the second transition state in the aqueous oxidation of the In-P bond of In(OH)2(H2O)-PH2 (a cluster model of InP) by H2O2, no further explicit waters, etchant at 1 mol/L, multistep oxidation; at this point: In-O forms and H transfer / B3LYP-D4/C-PCM / r(In–P_leaving) 2.636 Å / imaginary frequency magnitude 892 cm^-1 / r(In–O, forming) 2.446 Å / angle between the forming bond and the leaving-group bond 156 degrees
In(OH)<sub>2</sub>(H<sub>2</sub>O)-PH<sub>2</sub> cluster (model of InP) at the intermediate of In-P bond scission by H<sub>3</sub>O⁺ acid hydrolysis in water, 1 further explicit water, etchant at 1 mol/L, hydrolysis; at this point: with the bond whole and no new group other than water on the metal / B3LYP-D4/C-PCM / r(In–P_leaving) 2.727 Å